PBEsol predicts that a Cd-on-Al substitution in AlW<sub>3</sub> (Pm-3n) (substitution level 1/8) has a N(E) within ~0.4 eV of E<sub>F</sub> of 0.375 states/eV per atom. SevenNet-0 (machine-learned potential) gives Hf2MoTi2S5Se5 (Cm) (remark: doubtful: it includes the strain energy of another functional's geometry) an alloy formation enthalpy from the Cm parent compounds Hf<sub>3</sub>Ti<sub>2</sub>S<sub>5</sub>Se<sub>5</sub> and Mo<sub>3</sub>Ti<sub>2</sub>S<sub>5</sub>Se<sub>5</sub> of 22.70 meV atom⁻¹.